1. SrGaIrO₅ (C2/c): r2SCAN shifted to the HSE06 gap refractive index at 8° from [001] at a wavelength of 589 nm 3.37, nb(589 nm) 2.60, 589 nm index of refraction with vibration direction approximately normal to (100) 2.71